Computed values

r2SCAN with HSE06 band edges gives Pb at the Si position (PbSi) in quartz (silicon dioxide) (P3_221, trigonal) a highest thermodynamically stable charge state of 1 e and a minimum stable charge state of -2 e.